With r²SCAN, we obtain for the 189Os Mössbauer spectrum of orthorhombic Dy2OsB6 (space group Pbam) an osmium isomer shift δIS (rel. to Ir-189 source) of 0.06 mm/s.
With r²SCAN, we obtain for the 189Os Mössbauer spectrum of KSr2OsO5 (space group Immm) an osmium isomer shift δIS (rel. to Ir-189 source) of 0.00 mm/s.
With r²SCAN, we obtain for the 189Os Mössbauer spectrum of tetragonal FeOsO4 (space group I41md) an osmium isomer shift δIS (rel. to Ir-189 source) of -0.03 mm/s.
Calculations on the 189Os Mössbauer spectrum of orthorhombic Mg2OsH4 (space group Cmcm) with r²SCAN yield an osmium isomer shift δIS (rel. to Ir-189 source) of 0.54 mm/s.